Simulation summary

Q: What does hybrid DFT (HSE06) give for Y3GeSi4 (Amm2, no. 38)?
A: The theoretical band gap is 0.0 eV.

Q: What does DFT (r2SCAN) give for MnNi2CdSb2 (I-42d, no. 122)?
A: The bulk modulus is 102 GPa.

Task: estimate the r2SCAN+rVV10 result for Na13Ta3W2Se20 (Cc, no. 9).
Answer: ρ 4.50 g/cm³, energy relative to competing phases 38 meV/atom and atomization energy per atom 3.91 eV per atom

Q: What does HSE06, as a correction to r2SCAN give for the (01-11) facet of actinium(III) oxide (P-3m1, no. 164)?
A: The HSE06 E_vac − E_VBM at the most stable surface is 5.53 eV and the HSE06 electron affinity is 0.57 eV.